r2SCAN+DMFT at 600 K with a fixed double counting predicts that intermetallic Fe5Al8 (I-43m) has a share of the density of states projected onto magnetic ions at the poorer gap edge in dynamical mean-field theory (0 if there is no gap or a wide band sets it) of 0.00 %.
PBEsol+DMFT at 600 K gives MnVO4 (manganese vanadium oxide) (Cmcm) (double counting: following, bands: pbesol, kelvin: 600) a share of the density of states projected onto magnetic ions at the poorer gap edge in dynamical mean-field theory (0 if there is no gap or a wide band sets it) of 53 %.